DFT results

Task: estimate the r2SCAN on HSE06 geometries result for Cl substituting for O paired with the O vacancy (ClO–VO) in monoclinic zirconia [P2<sub>1</sub>/c] (charge -2, spin 1/2, on the O site with 4 Zr at a mean 2.21 Å and the O site with 3 Zr at a mean 2.09 Å, about C1 symmetry, nucleus: Zr with 6 O at 2.06 to 2.26 Å, 3.47 Å from the atom with the most spin) (remark: hardly checked against measurements for such a metal; much of the isotropic part may be the PAW potential's error; the isotropic part is numerically unsure by about 3 MHz; the orbital term is left out, and may be large; the isotropic part lacks core polarization; in a test radical the isotropic part was over 25% off the all-electron value).
Answer: isotropic ⁹¹Zr hyperfine coupling a -15.1 MHz